AlGeSbO₆ (P312, No. 149) was studied in a calculation of effective masses (r2SCAN on HSE06's structure, without spin-orbit coupling) (remark: or more), where its electrons' distance to the next band at their edge equals 5.00 eV and its least vertical distance from the electrons' band to the next, near its edge, in r2SCAN equals 5.00 eV.